formula	symmetry	case	theory	result
PbAuSb	F$\bar{4}$3m, no. 216	-	PET-OMat-S (machine-learned potential)	bulk modulus 56 GPa
MnNi$_3$La$_2$Si$_4$	P$\bar{4}$m2, no. 115	on the lattice of La2Ni3MnGe4	r²SCAN	mean distance to the nearest neighbour 2.596 Å; mean distance from the Si site to its first shell of neighbours 2.453 Å
CdCs$_2$ClI$_3$	Immm, no. 71	-	PET-OMat-S (machine-learned potential)	formation energy -1.40 eV/atom
InScSi$_2$O$_7$	Imma, no. 74	-3% biaxial strain in the (001) plane, other dimensions held	HSE06+BSE	binding energy of the lowest direct exciton 0.693 eV; refractive index at 589 nm with excitons 2.016